Calculated properties

We ran r²SCAN+rVV10 on R32 Ga$_7$Te$_{10}$(01$\bar{1}$2) on a F$\bar{4}$3m ZnSe(110) substrate and found that its W$_{sep}$ is 0.316 J/m2, its minimum interfacial distance is 2.57 angstrom and its interface dipole potential is -0.0659 eV. When P4mm PbTiO3(100) on Fm-3m Na2O(110) is calculated with r²SCAN+rVV10, the W$_{sep}$ is 2.26 J/m2, the minimum interfacial distance is 1.87 angstrom and the interface dipole potential is 2.33 eV. We ran r2SCAN on V3GaC2 (P63/mmc) and found that its net magnetic moment μ is 0.00 Bohr magnetons per atom. We ran r²SCAN+rVV10 on Pm-3m K3OI(100) on Fm-3m LiCl(100) and found that its W$_{sep}$ is 0.714 J/m2, its minimum interfacial distance is 1.90 angstrom and its interface dipole potential is -3.17 eV.